Computed values

When monoclinic Co3Al5 [Pm, monoclinic] (under biaxial strain of -1% in the (001) plane) is calculated with PET-OMat-S (machine-learned potential), the volume per atom is 12.7 Å³ per atom.

When K3Na11Co2O9 [P3] is calculated with PBE+U, the formation enthalpy is -1.40 eV atom⁻¹.